With ωB97M-V/SMD//B3LYP-D4 with no outer waters, we obtain for the [Ni(CHO2)(H2O)5]⁺ cation in water (octahedral, triplet, ligand bound by 1 carboxyl O; ligand, in any protonation state: formate) an intrinsic atomic orbital charge on Ni of 1.39 e, an intrinsic atomic orbital charge on the CHO2 ligand of -0.75 e, a mean intrinsic atomic orbital charge per water ligand of 0.07 e, an intrinsic atomic orbital charge on the most positive H of 0.434 e and a spin population on Ni of 1.78. With ωB97M-V/SMD//B3LYP-D4 with no outer waters, we obtain for Ni(C6H5O7)(OH)(H2O)2²⁻ (aq) (octahedral, triplet, ligand bound by 1 alcohol OH and 2 carboxyl O, protonated at coordinated alcohol O; ligand, in any protonation state: citrate) an intrinsic atomic orbital charge on Ni of 1.37 e, an intrinsic atomic orbital charge on the citrate ligand of -2.68 e, a mean intrinsic atomic orbital charge per water ligand of 0.07 e, an intrinsic atomic orbital charge on the hydroxide ligand of -0.82 e, an intrinsic atomic orbital charge on the most positive H of 0.427 e and a spin population on Ni of 1.76.